Calculated properties

HSE06 run on zinc-blende SiGe (space group F-43m), Ga on Si's site next to a vacancy of Ge, an ordered alloy, net spin 0 μB at charge +1 and 1 μB at charge 0 (remark: the same atoms are lower as another defect; such energies were too low in their lab check) finished: vertical optical emission energy, conduction band to defect, charge +1 before capture = 0.89 eV, vertical excitation energy from the VBM to the defect level, initial charge state +1 = 0.20 eV